Within DFT-HSE06, Li2HgSiO4 (I-42m) (remark: or more) is found to have a least vertical distance from the electrons' band to the next, near its edge, in HSE06 of 3 eV. Within DFT-HSE06, BiSbS3 (Pnma) (carriers: electrons) is found to have a least vertical distance from the electrons' band to the next, near its edge, in HSE06 of 0.49 eV, a least vertical distance from the electrons' band to the next, near its edge, in HSE06, up to 5 eV of 0.49 eV and a mean electron mass within the layers in HSE06 of 0.79 mₑ. Within DFT-HSE06, ZnInPTe (R3m) (carriers: both) is found to have a least vertical distance from the electrons' band to the next, near its edge, in HSE06 of 1.52 eV, a least vertical distance from the electrons' band to the next, near its edge, in HSE06, up to 5 eV of 1.52 eV, a hole mass in HSE06, in the lightest direction of 0.27 mₑ, a hole mass in HSE06, in the heaviest direction of 1.13 mₑ, a density-of-states mass of the holes in HSE06 of 0.38 mₑ and an assured density-of-states mass of the holes in HSE06 of 0.38 mₑ. Within DFT-HSE06, ZnInNS (R3m) (remark: or more) is found to have a least vertical distance from the electrons' band to the next, near its edge, in HSE06 of 3 eV.